Simulation summary

Sc$_{3}$Ag (Immm) by r²SCAN → average Bader volume of Sc 16.2 Å³, average Bader volume of Ag 34.4 Å³
KDyS$_{2}$ (R$\bar{3}$m) by r²SCAN+rVV10 → average Bader volume of K 20.6 Å³, average Bader volume of Dy 15.7 Å³, average Bader volume of S 32.6 Å³
Y4AuTeSe2 (P2/m) by r²SCAN+rVV10 → average Bader volume of Y 16.2 Å³, average Bader volume of Au 36.8 Å³, average Bader volume of Te 38.3 Å³, average Bader volume of Se 32.5 Å³
Sr$_{3}$Pd$_{4}$In$_{7}$ (C2/m) by r²SCAN → average Bader volume of Sr 19.2 Å³, average Bader volume of Pd 25.6 Å³, average Bader volume of In 24.6 Å³
ErAl$_{3}$C$_{3}$ (P6$_{3}$/mmc) by r²SCAN → average Bader volume of Er 13.2 Å³, average Bader volume of Al 4.5 Å³, average Bader volume of C 19.9 Å³
Cu(IO$_{3}$)(OH) (Pnma) by r²SCAN+rVV10 → average Bader volume of Cu 10.2 Å³, average Bader volume of H 1.7 Å³, average Bader volume of I 15.6 Å³, average Bader volume of O 13.8 Å³
PdPS$_{4}$ (P$\bar{1}$) by r²SCAN+rVV10 → average Bader volume of Pd 21.0 Å³, average Bader volume of P 10.0 Å³, average Bader volume of S 27.7 Å³
BaCaBiAmO$_{6}$ (P$\bar{1}$) by r²SCAN → average Bader volume of Ba 22.7 Å³, average Bader volume of Ca 13.5 Å³, average Bader volume of Bi 16.9 Å³, average Bader volume of Am 14.7 Å³, average Bader volume of O 15.0 Å³
La$_{2}$Ir$_{3}$PtP$_{4}$ (P$\bar{4}$m2) by r²SCAN → average Bader volume of La 19.1 Å³, average Bader volume of Ir 18.8 Å³, average Bader volume of Pt 19.1 Å³, average Bader volume of P 14.8 Å³
CaZnF$_{4}$ (I4$_{1}$/a) by r²SCAN → average Bader volume of Ca 11.1 Å³, average Bader volume of Zn 9.6 Å³, average Bader volume of F 13.8 Å³
La$_{3}$BiO (Pm$\bar{3}$m) by r²SCAN+rVV10 → average Bader volume of La 24.8 Å³, average Bader volume of Bi 42.0 Å³, average Bader volume of O 12.0 Å³
Co$_{6}$AlGe (P4/mmm) by r²SCAN → average Bader volume of Co 12.0 Å³, average Bader volume of Al 5.4 Å³, average Bader volume of Ge 12.8 Å³
Ba2Ag5Zn5 (Pmmm) by r²SCAN → average Bader volume of Ba 26.4 Å³, average Bader volume of Ag 21.8 Å³, average Bader volume of Zn 18.8 Å³
Cs$_{2}$Pd(N$_{3}$)$_{4}$ (P2$_{1}$/c) by r²SCAN → average Bader volume of Cs 37.9 Å³, average Bader volume of Pd 20.9 Å³, average Bader volume of N 15.0 Å³
C$_{26}$H$_{38}$N$_{6}$S$_{2}$ (P$\bar{1}$) by r²SCAN+rVV10 → average Bader volume of C 9.2 Å³, average Bader volume of H 6.2 Å³, average Bader volume of N 12.1 Å³, average Bader volume of S 32.1 Å³
BaYPuO$_{6}$ (P$\bar{3}$1c) by r²SCAN+U → average Bader volume of Ba 26.4 Å³, average Bader volume of Y 13.1 Å³, average Bader volume of Pu 13.2 Å³, average Bader volume of O 17.6 Å³
Y$_{2}$Pd$_{2}$Ge (C2/c) by r²SCAN → average Bader volume of Y 15.7 Å³, average Bader volume of Pd 23.0 Å³, average Bader volume of Ge 24.0 Å³
RbInUBr6 (P-31c) by r²SCAN+U → average Bader volume of Rb 30.7 Å³, average Bader volume of In 32.6 Å³, average Bader volume of U 20.4 Å³, average Bader volume of Br 43.8 Å³
Sc$_{3}$PdC$_{4}$ (Immm) by r²SCAN → average Bader volume of Sc 9.7 Å³, average Bader volume of Pd 16.1 Å³, average Bader volume of C 12.2 Å³
AgAuSn$_{4}$ (P2/m) by r²SCAN → average Bader volume of Ag 21.6 Å³, average Bader volume of Au 25.5 Å³, average Bader volume of Sn 26.3 Å³
Sr$_{2}$NiPuO$_{6}$ (P2$_{1}$/c) by r²SCAN+U → average Bader volume of Sr 16.2 Å³, average Bader volume of Ni 8.6 Å³, average Bader volume of Pu 13.4 Å³, average Bader volume of O 13.1 Å³
FeRh$_{2}$Pt (Pmm2) by r²SCAN → average Bader volume of Fe 10.1 Å³, average Bader volume of Rh 14.3 Å³, average Bader volume of Pt 16.9 Å³
C11H9ClN4O4 (P-1) by r²SCAN+rVV10 → average Bader volume of C 8.9 Å³, average Bader volume of H 4.6 Å³, average Bader volume of O 16.4 Å³, average Bader volume of N 13.1 Å³, average Bader volume of Cl 28.8 Å³
Sr$_{3}$In$_{11}$ (Immm) by r²SCAN → average Bader volume of Sr 21.5 Å³, average Bader volume of In 30.4 Å³